First-principles data

We ran DFT (r2SCAN) on Li5PaS5 (C2/m, #12) and found that its mean Li Bader volume is 4.1 Å³, its mean Pa Bader volume is 18.0 Å³ and its mean S Bader volume is 35.4 Å³.
When CuSn(SO4)2 (P-1, #2) is calculated with r²SCAN+U, the mean Cu Bader volume is 9.1 Å³, the mean Sn Bader volume is 19.4 Å³, the mean S Bader volume is 3.4 Å³ and the mean O Bader volume is 13.4 Å³.
When NaYbCu2F8 (I422, #97) is calculated with r²SCAN+U, the mean Na Bader volume is 7.8 Å³, the mean Yb Bader volume is 11.4 Å³, the mean Cu Bader volume is 9.9 Å³ and the mean F Bader volume is 13.1 Å³.
We ran DFT (r2SCAN) on Ba2Pd7ZnP3 (I-4m2, #119) and found that its mean Ba Bader volume is 23.0 Å³, its mean Pd Bader volume is 18.5 Å³, its mean Zn Bader volume is 12.1 Å³ and its mean P Bader volume is 18.0 Å³.
When RbAg2MoBr8 (P-1) is calculated with r²SCAN+U+rVV10, the mean Rb Bader volume is 27.9 Å³, the mean Ag Bader volume is 20.4 Å³, the mean Mo Bader volume is 14.4 Å³ and the mean Br Bader volume is 32.9 Å³.
We ran r²SCAN+rVV10 on Fr2SnPoS2 (C2/m, #12) and found that its mean Fr Bader volume is 45.4 Å³, its mean Sn Bader volume is 22.3 Å³, its mean Po Bader volume is 56.2 Å³ and its mean S Bader volume is 38.3 Å³.
We ran DFT (r2SCAN) on La2Pt3GeSi4 (P-4m2, #115) and found that its mean La Bader volume is 20.3 Å³, its mean Pt Bader volume is 24.0 Å³, its mean Ge Bader volume is 18.2 Å³ and its mean Si Bader volume is 13.5 Å³.
When HfNi5P (P4/mmm, #123) is calculated with DFT (r2SCAN), the mean Hf Bader volume is 12.0 Å³, the mean Ni Bader volume is 12.1 Å³ and the mean P Bader volume is 13.0 Å³.